Mg2CdZnO4 (P3m1) by RPBE (remark: doubtful: it includes the strain energy of another functional's geometry) -> ΔHf -1.74 eV/atom
GeSi2O6 (C222), under uniaxial strain of +3% in the [001] direction by DFT-PBEsol -> atomic volume 14.7 A^3/atom
Mo4S4Se3Te (Pm) by GW (G0W0 from PBE) -> calculated lowest direct bandgap 1.462 eV
RbLiF2 (C2/c), under uniaxial strain of +1.6% in the [100] direction by DFT-PBEsol -> average electron effective mass 0.54 m0